* Al₂Se₅ (No. 12), uniaxially strained by -2% along [010]: LDA min. optical phonon freq. at Γ (imag. as negative) 52.45 cm⁻¹
* BaCrNiAs₂ (No. 119): r2SCAN (remark: doubtful) min. optical phonon freq. at Γ (imag. as negative) 83.35 cm⁻¹